Compound	Symmetry	System	Method	p-type Seebeck coefficient S (CRTA, p = 10²⁰ cm⁻³, T = 300 K) [uV/K]
orthorhombic ZnSnN2	Pna21	temperature: 300, doping: 20	a constant relaxation time in r²SCAN with spin-orbit coupling	208